A copper-on-gallium substitution in monoclinic Ga2O3 (charge -1, spin 1/2, on the Ga site with 6 O at a mean 2.00 Å, about C1 symmetry, nucleus: Ga with 4 O at 1.82 to 1.88 Å, 3.32 Å from the atom with the most spin, mean of 2 alike) was studied in DD-PBE0 on HSE06 geometries, where its CQ(⁶⁹Ga) equals 16.8 MHz and its Voronoi atomic spin population ρ equals 0.003 electrons. Within r2SCAN ΔSCF on r2SCAN+rVV10 geometries, a surface O atom (bonded to 2 Hf, and to Si of the adsorbate; 0.1 Å above the adsorbate-free surface's top heavy atom) beside reacted SiH2(NHtBu)2 (split into C4H12NSi (on Hf and O) and C4H10N (on Hf)) on bare monoclinic HfO2(-111) (coverage 0.76 per nm²) (remark: its lab check passed, but had no case like this; other products may be lower) is found to have a binding energy Eb of the oxygen 1s level with respect to the vacuum level of the surface without adsorbates (calibrated to one measured line) of 536.62 eV, an O 1s binding energy shift relative to the substrate peak of 1.14 eV, an initial-state contribution to the O 1s core-level shift relative to the substrate peak of 0.43 eV and a final-state term of ΔEB(O 1s) relative to the substrate peak of 0.71 eV.